With PBE, we obtain for a (001) slab of C1 Hf1 (thickness ≈ 12 Å, W substituted for the outermost Hf) a work function of 3.94 eV.

Calculations on La1 O6 Sc1 Y2 (space group R3) with AM05 yield a hole mass (harmonic mean over directions) of 1.924 m_e and an energy of mixing from Y3ScO6 and La3ScO6 in the R3 structure of -10.78 meV/atom.

Calculations on the (100) face of As1 Ni1 Rh1 (space group P4/nmm) (8.9 Å thick layer) with PBEsol yield a mean distance to the nearest neighbour of 2.351 Å, a distance between the film's outermost nuclei of 7.195 Å and a shortest distance between two atoms of 2.320 Å.

Calculations on Pb-site Ga (GaPb) in galena (PbS) (space group Fm-3m) (substitution level 1/16) with HSE06 (remark: doubtful) yield a net spin moment of the cell of 0.500 μB and a largest spin moment on one atom of 0.142 μB.

With PBE, we obtain for Co1 Fe1 Pd1 (space group P3m1) a density of states within about 0.4 eV of the Fermi level of 1.146 states/eV per atom, a spin polarisation near the Fermi level of -61.02 % and a largest spin moment on one atom of 2.717 μB.

Calculations on the (10-10) face of ordered W0.5Mo0.5N (space group P-3m1) (7.3 Å thick layer) with r2SCAN+D3(BJ) yield a surface energy of 2.68 J/m².

Calculations on the (11-20) surface of InAlPAs (space group P3m1) (8.2 Å film) with HSE06 yield an electron affinity of 3.54 eV.

With PBE, we obtain for C3 Si7 Sn2 (space group Cm) a calculated band gap of 0.00 eV.

Calculations on the (001) surface of SrHfO3 (space group Pnma) (5.7 Å film) with PBE yield an electron affinity of 1.97 eV.

Calculations on Ag2 Al3 Co1 (space group P3m1) with SCAN yield a density of states within about 0.4 eV of the Fermi level of 0.388 states/eV per atom, a spin polarisation near the Fermi level of -24.88 % and a largest spin moment on one atom of 1.046 μB.

Calculations on Ge3 Mo2 Si5 W2 (space group Amm2) with revPBE yield a density of states within about 0.4 eV of the Fermi level of 0.164 states/eV per atom.

Calculations on the (010) surface of FeB-type TiSi (space group Pnma) (7.3 Å film) with PBE yield a density of states within about 0.2 eV of the Fermi level of 0.698 states/eV per atom.

Calculations on Co1 Fe2 Ni1 (space group I-4m2) with PBE yield a lattice constant a of 3.521 Å, a lattice constant c of 7.381 Å, a density of 8.323 g/cm³, a mean distance to the nearest neighbour of 2.490 Å and a shortest distance between two atoms of 2.490 Å.

With rSCAN, we obtain for B substituting for N in rock-salt TiN (space group Fm-3m) (1 in 16) (remark: doubtful: it includes the strain energy of another functional's geometry) a substitution energy of 2.64 eV.

With PET-OMAD-S (machine-learned potential), we obtain for a sheet of Mo3TeSe5 (remark: doubtful: the cell and its end members may not have kept one structure) an energy of mixing from MoTe2 and MoSe2 as such sheets of 4.660 meV/atom.

Calculations on a freestanding sheet of Cd1 H2 O2 with PBE0@PBE yield an ionization potential of 6.15 eV.